tetragonal STe2Zn3(100) surface (I-4m2), 6.3 Å film | DFT (LDA) | ionization energy 5.23 eV
trigonal Al2C2NbTi3 (P3m1), Al(C)× center (next to 3 Nb and 3 Ti), 32-atom cell, from the pure elements | DFT (LDA) | E_form 6.18 eV
hexagonal LiO (P-62m), Li(i)× center, 36-atom cell, Li-rich | MACE-MPA-0 (machine-learned potential) | E_form -0.67 eV
monoclinic ordered Mg0.2Cd0.8Se (Cm), V(Se)× center (site 3 of 5), 30-atom cell, from the pure elements | DFT (PBE) | E_form 2.68 eV
rutile GeO2 (P42/mnm), neutral O vacancy, 24-atom cell | DFT (PBE) | mean outward NN displacement Δr around the defect -0.035 angstrom | max. displacement of host atoms 0.105 angstrom
BiTe (P-3m1), Sn substituting for Bi (site 3 of 3), 1 in 18 | DFT (LDA) | theoretical occupied-unoccupied gap 0.000 eV
orthorhombic GeSiW (Fmm2) | DFT (PBE) | DOS near EF (about ±0.4 eV) 0.211 states/eV per atom
hexagonal MoRu3(0001) surface (P63/mmc), 12.9 Å film | DFT (PBE) | DOS near EF (about ±0.2 eV) 0.986 states/eV per atom
rhombohedral Al3Cu4(11-20) surface (R-3m), 4.0 Å film | EAM (force field) | E_surf 1.27 J/m²
Sb2SeTe2, V(Sb)× center (next to 3 Se and 3 Te) in a sheet, 35-atom cell | DFT (PBEsol) | thickness between the outermost atoms 7.286 angstrom | mean outward NN displacement Δr around the defect 0.104 angstrom | max. displacement of host atoms 0.272 angstrom
monoclinic ordered ZnS0.8Se0.2 (Cm), Ga(Zn) center (site 5 of 5), 1 in 15 | DFT (PBE) (remark: doubtful: the moment doesn't fit the electron count, so bands are partly filled on this k-mesh) | total magnetization of the cell 0.875 Bohr magnetons | largest local magnetic moment (spin contribution) 0.237 Bohr magnetons
β-Ge3N4(0001) surface (P63/m), 7.8 Å film | HSE06@PBE | ionization energy 6.78 eV
Sr2Cl3I (P-6m2) | DFT (LDA) | V/N 40.0 Å3/atom
trigonal Li2N2Sn (P-3m1) | PBE+D3(BJ) (remark: doubtful: it includes the strain energy of another functional's geometry) | E_f -0.37 eV per atom
trigonal N4Nb2TaTi (P3m1), Bi(Ta) center, 1 in 4 | DFT (r2SCAN) | lattice parameter a 2.989 angstrom | c 11.03 angstrom | ⟨d⟩ from the doped site to its 6 NNs 2.394 angstrom | change in average atomic volume 3.010 %
trigonal Cu4NaO3S (P3m1) | MACE-MPA-0 (machine-learned potential) | V/N 12.7 Å3/atom
rhombohedral Au2Cu3PdSn6 (R3) | DFT (r2SCAN) | ρ 9.542 g/cm3 | ⟨dNN⟩ 2.638 angstrom | lattice parameter a 7.284 angstrom | c 15.94 angstrom | average bond length from Au to its 8 closest atoms 2.787 angstrom | average bond length from Pd to its 8 closest atoms 2.728 angstrom
trigonal AlInPSb(11-20) surface (P3m1), 8.5 Å film | DFT (PBE) | E_surf 0.22 J/m²
rhombohedral CMgSSn(11-20) surface (R3m), 5.7 Å film | DFT (r2SCAN) | ionization energy 3.56 eV
trigonal AlGa3N3P (P3m1), O(N) center (next to 1 Al and 3 Ga), 1 in 12 | DFT (PBEsol) | substitution energy E_sub -0.94 eV
tetragonal Br6Cs2PbSn (P4/mmm) | HSE03 | theoretical bandgap energy 1.07 eV
In4Al3GaO12 (R3) | DFT (PBE) | me* 0.23 mₑ
tetragonal N3Sc2Y (I4/mmm), O(N) center (next to 5 Sc and 1 Y), 1 in 15 | DFT (r2SCAN) | lattice parameter a 3.299 angstrom | c 13.87 angstrom | ⟨d⟩ from the doped site to its 6 NNs 2.362 angstrom | change in average atomic volume -0.388 %
cuprite-type Ag2O(111) surface, 8.1 Å film | PBE+D3(BJ) | electron affinity (EA) 4.58 eV